First-principles data

Compound	Space group	Method	Remark	Result
BaFe2As4O14	C2/c	HLE17	not the ground state	largest local magnetic moment (spin contribution) 4.092 μB
yttrium oxybromide	P4/nmm	B1WC	-	theoretical direct gap E<sub>g</sub>,dir 5.709 eV